## Sc$_{2}$IrPt$_{3}$Ge$_{4}$ in P-4m2
r2SCAN results
electrons per atom (filled shells, Ge 4s): 1.4
band centre from the Fermi level (filled shells, Ge 4s): -9.53 eV
electrons per atom (filled shells, Ge 4p): 2.9
band centre from the Fermi level (filled shells, Ge 4p): -4.35 eV

## CsSnBrF2 in Cm
r2SCAN+rVV10 results
electrons per atom (filled shells, Cs 5p): 6.0
band centre from the valence band top (filled shells, Cs 5p): -6.70 eV
electrons per atom (filled shells, Sn 5s): 1.7
band centre from the valence band top (filled shells, Sn 5s): -3.35 eV
electrons per atom (filled shells, Sn 5p): 1.0
band centre from the valence band top (filled shells, Sn 5p): -2.66 eV

## Pd$_{2}$AuAs in Cmcm
r2SCAN results
electrons per atom (filled shells, Pd 4d): 9.2
band centre from the Fermi level (filled shells, Pd 4d): -3.26 eV
electrons per atom (filled shells, Au 5d): 9.7
band centre from the Fermi level (filled shells, Au 5d): -4.25 eV
electrons per atom (filled shells, As 4s): 1.7
band centre from the Fermi level (filled shells, As 4s): -11.80 eV

## K3BiPu3Se8 in R-3m
r2SCAN+rVV10 results
electrons per atom (filled shells, K 3p): 6.0
band centre from the Fermi level (filled shells, K 3p): -13.91 eV
electrons per atom (filled shells, Bi 6s): 2.0
band centre from the Fermi level (filled shells, Bi 6s): -10.21 eV
electrons per atom (filled shells, Bi 6p): 2.2
electrons per atom (filled shells, Pu 6d): 2.1

## Mg5Pd3Ag in P63/mcm
r2SCAN results
electrons per atom (filled shells, Pd 4d): 9.7
band centre from the Fermi level (filled shells, Pd 4d): -3.09 eV
electrons per atom (filled shells, Ag 4d): 9.9
band centre from the Fermi level (filled shells, Ag 4d): -5.29 eV

## Ca$_{3}$Ag$_{4}$Al$_{2}$ in C2/m
r2SCAN results
electrons per atom (filled shells, Ag 4d): 9.8
band centre from the Fermi level (filled shells, Ag 4d): -5.19 eV
electrons per atom (filled shells, Al 3p): 2.9
band centre from the Fermi level (filled shells, Al 3p): -2.09 eV

## La$_{5}$Mg$_{4}$In$_{4}$ in I4/m
r2SCAN results
electrons per atom (filled shells, La 5d): 2.2
band centre from the Fermi level (filled shells, La 5d): -1.29 eV
electrons per atom (filled shells, La 4f): 0.1
band centre from the Fermi level (filled shells, La 4f): -0.83 eV
electrons per atom (filled shells, In 5s): 1.3
band centre from the Fermi level (filled shells, In 5s): -5.49 eV

## LaPd$_{2}$Bi$_{2}$ in P2$_{1}$/m
r2SCAN+rVV10 results
electrons per atom (filled shells, La 5d): 2.0
band centre from the Fermi level (filled shells, La 5d): -2.28 eV
electrons per atom (filled shells, La 4f): 0.2
band centre from the Fermi level (filled shells, La 4f): -1.61 eV
electrons per atom (filled shells, Pd 4d): 9.3
band centre from the Fermi level (filled shells, Pd 4d): -3.26 eV